DFT results

formula & symmetry & case & functional & remark & result \\
\hline
Ge(100)-(2×1), with one OH and one H on each dimer, and every OH on the same side of the row & - & C atom (in CH3; bonded to 3 H, and to Ge of the surface) of reacted InMe3 (split into C2H6In (on O) and CH3 (on Ge)), coverage 0.78 per nm² & PBEsol ΔSCF on r2SCAN+rVV10 geometries & not checked against measurements; other products may be lower & E$_{B}$(C 1s) − E$_{B}$(C 1s, C bonded to 3 H and In in gas-phase InMe3) -0.64 eV \\
bare Ru(0001) & - & C atom (bonded to H and 2 N, and to Ru of the surface; one of 2 alike) of intact adsorbed 1,2,4-triazole, coverage 0.99 per nm² & RPBE ΔSCF on r2SCAN+rVV10 geometries & not checked against measurements & core-level C 1s binding-energy shift (relative to C bonded to H and 2 N in gaseous triazole, a mean over 2 such atoms, after adding the adsorbate-free surface's work function) -1.71 eV \\
SiO$_{2}$ on the (0001) and (000-1) surfaces of 4H-SiC & - & C atom (bonded to 3 Si at 1.77 to 1.78 Å; 2.1 Å from the defect's centre; 5.7 Å into the 4H-SiC from the interface at the C face (000-1) of 4H-SiC) (the lower in binding energy of 2 such) at a Si vacancy (charge -3; spin moment 1 μB; 6.4 Å into the 4H-SiC from the interface at the C face (000-1) of 4H-SiC) in a stack & r2SCAN ΔSCF on HSE06 geometries & atoms' shifts narrowly missed their lab check; one small model of the interface; the mean of any spin-split line & ΔE$_{B}$(C 1s) relative to the same atom in the defect-free system -3.04 eV \\
adsorbate-free β-Si$_{3}$N$_{4}$(0001) & - & C atom (bonded to O and 2 C, and to N of the surface; one of 2 alike) of intact adsorbed hexafluoroacetylacetone (enol), θ = 0.67 nm⁻² & HSE06 ΔSCF on r2SCAN+rVV10 geometries & not checked against measurements; the surface is metastable, as it has a lower form; at best metastable, as a reacted form is lower & core-level C 1s binding-energy shift (relative to C bonded to O and 2 C in gaseous Hhfac, a mean over 2 such atoms) -0.40 eV \\
low-cristobalite SiO$_{2}$ (101) facet carrying trimethylsilyloxy groups at 2.4/nm² and OH at 2.4/nm² & - & C atom (in a molecule with no bond to the surface; bonded to 3 H and O) of intact adsorbed Hf(MeCp)2Me(OMe), θ = 0.61 nm⁻² & r2SCAN ΔSCF on r2SCAN+rVV10 geometries & not checked against measurements; one of several forms of this termination & core-level C 1s binding-energy shift (relative to C bonded to 3 H and O in gaseous Hf(MeCp)2Me(OMe)) -1.35 eV; initial-state part of the C 1s shift (relative to C bonded to 3 H and O in gaseous Hf(MeCp)2Me(OMe)) -0.38 eV; final-state (screening) part of the C 1s shift (relative to C bonded to 3 H and O in gaseous Hf(MeCp)2Me(OMe)) -0.97 eV \\
ZnO(10$\bar{1}$0) (wurtzite), fluorinated, 11.9 F per square nanometre & - & C atom (bonded to 3 H and Si; one of 2 alike) of intact adsorbed SiMe2(NMe2)2, θ = 0.75 nm⁻² & r2SCAN ΔSCF on r2SCAN+rVV10 geometries & not checked against measurements; the surface is metastable, as it has a lower form; a bond of the surface opens & C 1s photoemission peak shift on the binding-energy scale, taking C coordinated to 3 H and one Si in vapor-phase SiMe2(NMe2)2 as zero 1.40 eV; ΔBE_initial(C 1s) vs. C bonded to 3 H and Si in SiMe2(NMe2)2(g) 2.12 eV; final-state contribution to the C 1s binding-energy shift relative to C bonded to 3 H and Si in gas-phase SiMe2(NMe2)2 -0.72 eV \\
Si(100)-(2×1), with one H on each dimer atom & - & C atom (in C2HCoO2; bonded to O and Co; one of 2 alike) of the adsorbed product of the step Si-H* + CoCp(CO)2 → Si-Co(CO)2* + CpH, coverage 0.85 per nm² & HSE06 ΔSCF on r2SCAN+rVV10 geometries & not checked against measurements; the product may have lower forms; less sure, as electrons probably drifted into a level that the hole pulls down & core-level C 1s binding-energy shift (relative to C bonded to O and Co in gaseous CoCp(CO)2) -1.90 eV \\
hydroxylated monoclinic HfO$_{2}$ ($\bar{1}$11) facet with 2.3 terminal OH and 2.3 μ-OH groups per nm² & - & C atom (bonded to 3 H and Si; one of 6 alike) of intact adsorbed SiMe3(NHSiMe3), θ = 0.76 nm⁻² & HSE06 ΔSCF on r2SCAN+rVV10 geometries & not checked against measurements & core-level C 1s binding-energy shift (relative to C bonded to 3 H and Si in gaseous SiMe3(NHSiMe3)) -0.28 eV \\
pristine monoclinic ZrO$_{2}$($\bar{1}$11) & - & C atom (bonded to N and 3 C; one of 2 alike) of intact adsorbed SiH2(NHtBu)2, θ = 0.75 nm⁻² & PBEsol ΔSCF on r2SCAN+rVV10 geometries & not checked against measurements & core-level C 1s binding-energy shift (relative to C bonded to N and 3 C in gaseous SiH2(NHtBu)2) -0.40 eV \\
bare GaAs(110) & - & C atom (bonded to 3 H and Al; C-Al 1.97 Å) of intact adsorbed AlMe2Cl, coverage 0.74 per nm² & HSE06 ΔSCF on r2SCAN+rVV10 geometries & not checked against measurements & C 1s core-level shift (CLS) referenced to C coordinated by 3 H and Al in the free AlMe2Cl molecule -1.76 eV \\
clean (100)-oriented MgO surface & - & C atom (bonded to 3 H and C; one of 2 alike) of intact adsorbed AlMe2(OiPr), θ = 0.71 nm⁻² & HSE06 ΔSCF on r2SCAN+rVV10 geometries & not checked against measurements & C 1s binding energy shift relative to C bonded to 3 H and C in gas-phase AlMe2(OiPr) -1.00 eV \\
bare W(110) & - & C atom (in C5H4; bonded to 2 C, and to 2 W of the surface) of the adsorbed product of the step C5H5* → C5H4* + H* (earlier: Cp is adsorbed alone), coverage 0.88 per nm² & r2SCAN ΔSCF on r2SCAN+rVV10 geometries & not checked against measurements; the product may have lower forms & core-level C 1s binding-energy shift (relative to C bonded to H and 2 C in gaseous CpH, C-C 1.35 to 1.46 Å, after adding the adsorbate-free surface's work function) -1.37 eV; initial-state part of the C 1s shift (relative to C bonded to H and 2 C in gaseous CpH, C-C 1.35 to 1.46 Å, after adding the adsorbate-free surface's work function) 2.07 eV; final-state (screening) part of the C 1s shift (relative to C bonded to H and 2 C in gaseous CpH, C-C 1.35 to 1.46 Å, after adding the adsorbate-free surface's work function) -3.44 eV \\
Ir(111) with one fcc-bound O atom per four top-layer Ir atoms (2×2 periodicity) & - & C atom (in CO; bonded to O, and to O of the surface) of reacted Cr(CO)6 (split into C4CrO4 (on Ir), CO2 (with O from the slab, with no bond to the surface) and CO (on Ir)), θ = 0.98 nm⁻² & r2SCAN ΔSCF on r2SCAN+rVV10 geometries & not checked against measurements; other products may be lower & C 1s BE shift (adsorbate-free surface WF added, ref. C bound to O and Cr in Cr(CO)$_{6}$ gas) 1.27 eV; initial-state part of the C 1s shift (relative to C bonded to O and Cr in gaseous Cr(CO)6, after adding the adsorbate-free surface's work function) 1.87 eV; final-state (screening) part of the C 1s shift (relative to C bonded to O and Cr in gaseous Cr(CO)6, after adding the adsorbate-free surface's work function) -0.60 eV \\
carbon & No. 227 & complex formed by S on a lattice site and B on a lattice site, charge +1, atom: C with 3 C at 1.53 to 1.54 Å and 1 S at 1.70 Å, 1.7 Å from the defect & r2SCAN ΔSCF & such values missed their lab check; one k-point can split like atoms by about 0.3 eV & C 1s core-level shift relative to the perfect crystal 1.81 eV; C 1s BE shift due to initial-state effects, relative to the perfect lattice 1.95 eV; final-state contribution to the C 1s core-level shift relative to the perfect crystal -0.14 eV \\
clean (100)-oriented TiN surface & - & C atom (in C6H18N3Sn; bonded to 3 H and N; one of 6 alike) of the adsorbed product of the step Sn(NMe2)4 → Sn(NMe2)3* + NMe2*, θ = 0.86 nm⁻² & PBEsol ΔSCF on r2SCAN+rVV10 geometries & not checked against measurements; the product may have lower forms; the hole is probably overscreened in this small cell & C 1s BE shift vs. C bonded to 3 H and N in Sn(NMe2)4(g) (WF of adsorbate-free surface added) -1.89 eV \\
clean CoSi$_{2}$(111) with the surface stacking sequence Si/Co/Si & - & C atom (bonded to H, 2 C and Co; one of 5 alike) of intact adsorbed CoCp(CO)2, θ = 0.91 nm⁻² & r2SCAN ΔSCF on r2SCAN+rVV10 geometries & not checked against measurements; partly dissociated, with a bond stretched by over 18% & core-level C 1s binding-energy shift (relative to C bonded to H, 2 C and Co in gaseous CoCp(CO)2, after adding the adsorbate-free surface's work function) -0.98 eV; initial-state part of the C 1s shift (relative to C bonded to H, 2 C and Co in gaseous CoCp(CO)2, after adding the adsorbate-free surface's work function) 1.20 eV \\
hydroxylated α-Al2O3(0001), with 15.3 bridging OH per nm² & - & C atom (bonded to 3 H and C; one of 4 alike) of intact adsorbed Ti(OEt)4, coverage 0.73 per nm² & r2SCAN ΔSCF on r2SCAN+rVV10 geometries & not checked against measurements & core-level C 1s binding-energy shift (relative to C bonded to 3 H and C in gaseous Ti(OEt)4) -0.76 eV; initial-state part of the C 1s shift (relative to C bonded to 3 H and C in gaseous Ti(OEt)4) 0.01 eV; final-state (screening) part of the C 1s shift (relative to C bonded to 3 H and C in gaseous Ti(OEt)4) -0.77 eV \\
clean, distorted cubic TaN(100) surface & - & C atom (bonded to H, 2 C and Co; one of 4 alike) of intact adsorbed CoCp2, θ = 0.65 nm⁻² & r2SCAN ΔSCF on r2SCAN+rVV10 geometries & not checked against measurements; the thin slab distorts; the surface is metastable, as it has a lower form; partly dissociated, with a bond stretched by over 18%; the slab is probably too thin, so it may be 0.4 eV off & XPS chemical shift of C 1s vs. C bonded to 4 H in CH$_{4}$(g) (adsorbate-free surface work function added) -3.34 eV; C 1s binding-energy shift excluding final-state relaxation, with the pre-adsorption surface work function added (reference: C bonded to 4 H in gas-phase CH$_{4}$) 0.86 eV; final-state (FS) term of the C 1s CLS (ref. C bound to 4 H in CH$_{4}$ gas, adsorbate-free surface WF added) -4.20 eV \\
bare bixbyite Y2O3(111) & - & C atom (in C5HF6O2; bonded to 3 F and C; one of 2 alike) of reacted hexafluoroacetylacetone (enol) (split into C5HF6O2 (on Y) and H (on O)), coverage 0.52 per nm² & PBEsol ΔSCF on r2SCAN+rVV10 geometries & not checked against measurements; other products may be lower; less sure, as electrons probably drifted into a level that the hole pulls down & C 1s BE shift relative to the free Hhfac molecule (C bonded to 3 F and C), 2-atom average -1.04 eV \\
adsorbate-free Cu(111) & - & C atom (bonded to 3 H and O; one of 4 alike) of intact adsorbed Si(OMe)4, θ = 1.14 nm⁻² & RPBE ΔSCF on r2SCAN+rVV10 geometries & not checked against measurements; the hole is probably overscreened in this small cell & core-level C 1s binding-energy shift (relative to C bonded to 3 H and O in gaseous Si(OMe)4, after adding the adsorbate-free surface's work function) -0.56 eV \\
adsorbate-free Rh(111) & - & C atom (in C10H10Co2O4; bonded to O and Co, and to 3 Rh of the surface) of reacted dicobalt hexacarbonyl tert-butylacetylene (split into C10H10Co2O4 (on Rh) and 2 × CO (on Rh)), θ = 1.01 nm⁻² & RPBE ΔSCF on r2SCAN+rVV10 geometries & not checked against measurements; other products may be lower & core-level C 1s binding-energy shift (relative to C bonded to O and Co in gaseous CCTBA, a mean over 6 such atoms, after adding the adsorbate-free surface's work function) -2.47 eV \\
amorphous Ta$_{2}$O$_{5}$ surface with OH at an areal density of 4.7 nm⁻² & - & C atom (in C9H24N3Zr; bonded to 3 H and N; one of 3 alike) of the adsorbed product of the step O-H* + Zr(NEtMe)4 → O-Zr(NEtMe)3* + HNEtMe, θ = 0.79 nm⁻² & HSE06 ΔSCF on r2SCAN+rVV10 geometries & not checked against measurements; one small patch, and a learned potential made the glass; the surface is metastable, as it has a lower form; the product may have lower forms & shift in C 1s binding energy from C bonded to 3 H and N in gas-phase Zr(NEtMe)4 (mean over 4 atoms) -0.56 eV \\
adsorbate-free Pd(111) & - & C atom (in C6H18N3Si; bonded to 3 H and N; 4.7 Å above the adsorbate-free surface's top heavy atom; one of 5 alike) of reacted SiH(NMe2)3 (split into C6H18N3Si (on Pd) and H (on Pd)), θ = 0.95 nm⁻² & r2SCAN ΔSCF on r2SCAN+rVV10 geometries & not checked against measurements; other products may be lower; the hole is probably overscreened in this small cell; a charge-transfer final state, so the main line may lie higher & work-function-corrected C 1s BE shift (adsorbate-free surface Φ added) relative to C coordinated to 3 H and one N in tris(dimethylamino)silane (TDMAS) vapor 0.25 eV; final-state (screening) part of the C 1s shift (relative to C bonded to 3 H and N in gaseous SiH(NMe2)3, after adding the adsorbate-free surface's work function) -1.56 eV \\
adsorbate-free Ta(110) & - & C atom (bonded to O and Mo; one of 2 alike) of intact adsorbed Mo(CO)6, θ = 0.81 nm⁻² & PBEsol ΔSCF on r2SCAN+rVV10 geometries & not checked against measurements & C 1s core-level shift (work function of the adsorbate-free surface added) with respect to C bound to O and Mo in gaseous molybdenum hexacarbonyl -2.70 eV \\